Simulation summary

Within r2SCAN+rVV10, the reaction Hf* + 4 F* + Al(CH3)3(g) → HfF3(CH3)(g) + AlF(CH3)2(g) at the added Hf atom (originally bonded to 6 F) on HfF4(100) + 1 HfF4 unit (1.52 nm² cell) (remark: this method missed its lab check on which materials etch) is found to have an overall reaction energy per atom removed of 2.22 eV.
Within rev-vdW-DF2//r2SCAN+rVV10, the etch reaction 1/2 In2O3(s) + 3 HCl(g) + 2 PMe3(g) → InCl3(PMe3)2(g) + 1.5 H2O(g) of In2O3 bulk phase (space group Ia-3) (remark: only r2SCAN+rVV10 has a lab check's verdict) is found to have an overall reaction energy per atom removed of -2.67 eV.
Within HSE06-D3(BJ)//r2SCAN+rVV10, the reaction Ca* + 2 F* + 2 HCl(g) → Ca vacancy + CaCl2(g) + 2 HF(g) at a top Ca atom (originally bonded to 7 F) on CaF2 surface with (111) orientation (1.52 nm² cell) (remark: r2SCAN+rVV10 missed its lab check on which materials etch) is found to have an overall reaction energy per atom removed of 5.86 eV.
Within rev-vdW-DF2//r2SCAN+rVV10, the reaction Al* + 3 F* + 2 Hacac(g) → Al vacancy + AlF(acac)2(g) + 2 HF(g) at a top Al atom (originally bonded to 5 F) on amorphous form of AlF3 (1.39 nm² cell) (remark: r2SCAN+rVV10 missed its lab check on which materials etch; one site of one small amorphous model) is found to have an overall reaction energy per atom removed of 2.82 eV.
The etch reaction YF3(s) + CH3OH(g) → YF2(OCH3)(g) + HF(g) of YF3 bulk phase (space group Pnma) was studied in ωB97M-V//r2SCAN+rVV10 (remark: only r2SCAN+rVV10 has a lab check's verdict), where its overall reaction energy per atom removed equals 5.36 eV.
The reaction Hf* + 4 F* + 3 HBr(g) → Hf vacancy + HfFBr3(g) + 3 HF(g) at a top Hf atom (originally bonded to 6 F) on HfF4 surface with (100) orientation (1.52 nm² cell) was studied in ωB97M-V//r2SCAN+rVV10 (remark: r2SCAN+rVV10 missed its lab check on which materials etch), where its overall reaction energy per atom removed equals 4.25 eV.
The etch reaction ZnO(s) + 2 HCl(g) + NMe3(g) → ZnCl2(NMe3)(g) + H2O(g) of ZnO bulk phase (space group P63mc) was studied in r2SCAN+rVV10, where its overall reaction energy per atom removed equals -1.04 eV.
Within HSE06-D3(BJ)//r2SCAN+rVV10, the reaction Zr* + 4 F* + 2 HI(g) → Zr vacancy + ZrF2I2(g) + 2 HF(g) at a top Zr atom (originally bonded to already come out onto the surface, 6.4 Å from its site, and has 6 F) on fluorinated (-111)-oriented slab of monoclinic ZrO2 with 18.0 × 10¹⁴ fluorine atoms per cm² (in a rebuilt form of the surface, 1.33 nm² cell) (remark: r2SCAN+rVV10 missed its lab check on which materials etch; the surface has many rebuilt forms, and lower ones may exist; the surface is metastable, as it has a lower form) is found to have an overall reaction energy per atom removed of 2.90 eV.